First-principles data

crystal & symmetry & case & method & result \\
\hline
ZrS & P6₃/mmc & - & MS0 & energy of formation -1.64 eV per atom \\
SiO2 & P6322 & -2% uniaxial strain along [1-100] & Vashishta (force field) & energy relative to the unstrained cell 1.016 meV/atom; uniaxial stress, positive in tension -1.046 GPa \\